Calculated properties

Compound  Space group  Method  Result
Al₄Pt₂Sc  Pnma  DFT (r2SCAN)  nearest-neighbour Pt–Al distance 2.50 Å; nearest-neighbour Sc–Al distance 2.92 Å
CoTiV  Cmcm  DFT (r2SCAN)  nearest-neighbour V–Co distance 2.51 Å; nearest-neighbour Ti–Co distance 2.54 Å